Task: estimate the r²SCAN result for the (100) surface of NbMo4 (space group I4/m) (3.5 Å film).
Answer: specific surface energy 3.05 J/m²

Q: What does SG4 give for a Ca3Ir4Sn4(001) slab (space group I-43m, cubic) (film 8.0 angstroms in thickness) (remark: doubtful: it includes the strain energy of another functional's geometry)?
A: The specific surface energy is 1.46 J/m².

Task: estimate the GGA-PBEsol result for a TiV2C(010) slab (space group Cmcm, orthorhombic) (film 8.6 angstroms in thickness).
Answer: specific surface energy 2.70 J/m²

Task: estimate the PBEsol+D3(BJ) result for the (001) surface of CdGeO3 (space group C2/c) (5.3 Å film) (remark: doubtful: it includes the strain energy of another functional's geometry).
Answer: specific surface energy 1.00 J/m²

Q: What does r²SCAN give for the (100) surface of HfWSi (space group Pnma) (10.3 Å film)?
A: The specific surface energy is 3.36 J/m².

Task: estimate the SevenNet-l3i5 (machine-learned potential) result for a CuGeO3(010) slab (space group P21/c, monoclinic) (film 13.5 angstroms in thickness).
Answer: specific surface energy 0.84 J/m²

Task: estimate the HSE result for a Ru2ZnAl3(110) slab (space group P4/mmm, tetragonal) (film 8.8 angstroms in thickness) (remark: doubtful: it includes the strain energy of another functional's geometry).
Answer: specific surface energy 1.78 J/m²

Q: What does r²SCAN give for an ordered Mg0.5Zn2.5Hf2(110) slab (space group P4/mmm, tetragonal) (film 9.1 angstroms in thickness)?
A: The specific surface energy is 1.65 J/m².

Task: estimate the r2SCAN+SOC result for a MgTi4Rh5(110) slab (space group P4/mmm, tetragonal) (film 8.8 angstroms in thickness) (remark: doubtful: it includes the strain energy of another functional's geometry).
Answer: specific surface energy 1.68 J/m²

Task: estimate the EAM (force field) result for a Pt5Ni4Cu(110) slab (space group P4/mmm, tetragonal) (film 5.7 angstroms in thickness).
Answer: specific surface energy 2.47 J/m²

Q: What does r²SCAN give for a Pd4Te(100) slab (space group Fdd2, orthorhombic) (film 9.6 angstroms in thickness) (remark: doubtful: it includes the strain energy of another functional's geometry)?
A: The specific surface energy is 0.90 J/m².

Task: estimate the EAM (force field) result for a WPt4Cu3(100) slab (space group I4/mmm, tetragonal) (film 9.7 angstroms in thickness).
Answer: specific surface energy 2.36 J/m²